Computed values

Task: estimate the PBE0-D3(BJ)//ωB97X-D3(BJ) result for an intermediate complex in the ligand exchange WOF₄ + AlCl₃ → WOClF₃ + AlCl₂F in the gas phase (total spin 0, having both the existing and the new bonds) (remark: not checked against measurements).
Answer: relative enthalpy ΔH at 298 K (isolated reactants taken as zero) -100.3 kJ/mol

Q: What does PBE0-D3(BJ)//ωB97X-D3(BJ) give for the pre-reaction complex of the gas-phase insertion WOCl₄ + SiF₂ → WO(SiClF₂)Cl₃ (multiplicity: singlet) (remark: not checked against measurements)?
A: The relative enthalpy ΔH at 298 K (isolated reactants taken as zero) is -31.2 kJ/mol.

Task: estimate the PBE0-D3(BJ)//ωB97X-D3(BJ) result for an intermediate in the Rh(SiHCl₂)(PF₃)₂ + HCl channel of the gas-phase RhCl(PF₃)₂ + SiH₂Cl₂ reaction (singlet, with only the breaking Rh–Cl and forming Rh–Si bonds present among the reacting bonds) (remark: not checked against measurements).
Answer: relative enthalpy ΔH at 298 K (isolated reactants taken as zero) -102.6 kJ/mol

Task: estimate the r²SCAN-D4//ωB97X-D3(BJ) result for an intermediate of the gas-phase reaction Hf(N(CH3)2)3Cp + HOSiH2OSiH2OH → Hf(OSiH2OSiH2OH)(N(CH3)2)3 + CpH (singlet, whose only reacting bonds are the old H-O and the new Hf-O and the new H-C, off the path; path: proton relay through the neighboring OH; second reactant: a molecular model of a pair of neighbouring silanols; surface modeled: silica) (remark: not checked against measurements).
Answer: relative enthalpy ΔH at 298 K (isolated reactants taken as zero) -78.2 kJ/mol